DFT results

At the harmonic transition-state theory on rev-vdW-DF2 level, the reaction CH3CH2I* → C2H5* + I* on Mo(110) precovered with 1.7 PhEt per nm² (1.75 nm² cell, PhEt: ethylbenzene) (remark: this method missed its lab check on clean surfaces' barriers; a structure isn't fully relaxed; the search may have missed a lower arrangement of the layer; any barrier to entering the layer is left out) shows a log10 γ (reaction probability per gas-phase collision with the surface, no blocking by the layer, 300 °C) of 0.0.
According to HSE06 on r2SCAN geometries, Be substituting for Si at the C-core basal-plane 30° Shockley partial in SiC (space group P6₃mc, no. 186) (4H polytype, Burgers vector 1/3⟨1-100⟩, line along ⟨11-20⟩, glide plane (0001), core structure: glide set, with its core atoms paired along the line, one defect per 12.3 Å of line) (remark: not checked against measurements) has a thermodynamically stable defect charge state at the core, midgap Fermi level of -1 e, a thermodynamically stable defect charge state in bulk, midgap Fermi level of -2 e, a Fermi level above the bulk VBM at which the defect at the core changes between charge states 0 and -1 of 1.03 eV, a Fermi level above the bulk VBM at which the defect at the core changes between charge states -1 and -2 of 1.99 eV, an ε(0/-1) − E_VBM in the bulk of 0.26 eV and an ε(-1/-2) − E_VBM in the bulk of 1.12 eV.